With PBE, we obtain for a 2D sheet of Sn3GeS8 (+3% uniaxial strain along a shortest lattice vector) a me* of 0.42 mₑ.
With rVV10, we obtain for WMo3SeTe7 (P3m1) (+1.5% biaxial strain in the (0001) plane) (remark: doubtful: the gap is so narrow that the bands may be inverted) a me* of 0.51 mₑ.
With revPBE, we obtain for HgZnGa4S8 (C2, #5) (at 3 GPa) a me* of 0.22 mₑ.
With RPBE, we obtain for In5AlP6 (Cm, #8) (+3% uniaxial strain along [001], other dimensions held) a me* of 0.07 mₑ.
With mBJ, we obtain for antifluorite Mg2Pb (at 2 GPa) (remark: doubtful: the gap is so narrow that the bands may be inverted) a me* of 0.23 mₑ. As measured, Mg2Pb (Fm-3m) at ambient pressure has an electron mass of 0.04 m_e.
With PBE, we obtain for YLuO3 (R32, #155) (+1% biaxial strain in the (11-20) plane) a me* of 0.42 mₑ.
Calculations on CdZn3Te4 (P-43m, #215) with GLLB-SC yield a me* of 0.10 mₑ.
With PBE, we obtain for ZnInAlO4 (Imma, #74) (+3.38% shear strain between [100] and [001]) a me* of 0.24 mₑ.
Calculations on Zn4S3Te (Cm, #8) (-3% biaxial strain in the (001) plane, other dimensions held) with r²SCAN yield a me* of 0.21 mₑ.
With PBE, we obtain for SnGeSi2O8 (P1, #1) (+1% biaxial strain in the (001) plane, other dimensions held) a me* of 0.67 mₑ.
Calculations on Sr2ZrSnO6 (I4/m) (+2.25% biaxial strain in the (001) plane) with PBEsol yield a me* of 0.51 mₑ.
With PBE, we obtain for MgZn5O6 (P3m1, #156) (+1% biaxial strain in the (0001) plane) a me* of 0.18 mₑ.
Calculations on MgZn4S5 (R3m, #160) with PBE yield a me* of 0.19 mₑ.
With PBEsol, we obtain for Zr4HfO10 (Immm, #71) (at 3 GPa) a me* of 0.78 mₑ.
With revPBE, we obtain for In6P5As (P3m1) a me* of 0.04 mₑ.
Calculations on Zr2TiGeO8 (Cm) (+3% biaxial strain in the (100) plane) with TPSS yield a me* of 1.30 mₑ.
Calculations on Se5O (C2) with PBE+rVV10L yield a me* of 0.38 mₑ.
With PBE, we obtain for CdHgBeTe3 (P3m1, #156) (-1.5% uniaxial strain along [1-100]) a me* of 0.05 mₑ.
With r²SCAN, we obtain for Pb3Nb2SnO9 (Cm, #8) a me* of 0.96 mₑ.
Calculations on CaCdZn2O4 (Amm2, #38) (+1.5% biaxial strain in the (010) plane) with vdW-DF-C09 yield a me* of 0.20 mₑ.
With r²SCAN, we obtain for SnSi5C6 (Cm, #8) (-3.6% biaxial strain in the (001) plane, other dimensions held) a me* of 0.36 mₑ.
With PBE, we obtain for ZrGeSi2O8 (P2/m, #10) (-1% biaxial strain in the (100) plane) a me* of 0.71 mₑ.
With PBE, we obtain for InGa2Al3N6 (Cm, #8) (+1.2% biaxial strain in the (010) plane) a me* of 0.20 mₑ.
Calculations on La2CrO6 (I-42m) (-0.5% biaxial strain in the (001) plane) with WC yield a me* of 1.37 mₑ.